First-principles data

oxygen interstitial in melt-quenched amorphous InGaZnO<sub>4</sub> (3 K/ps) (local structure when q = 0: peroxide unit, one O bound to Zn/In/In at 2.05/2.24/2.26 Å, the other to In/In at 2.13/2.17 Å) was studied in hybrid DFT (HSE06) (remark: a learned potential made the glass; not checked against measurements, and a related check on crystals missed; the RPA puts such levels lower in energy; one site in one model; includes a lasting rearrangement of the glass), where its transition level below conduction band (0/-2) equals 0.94 eV.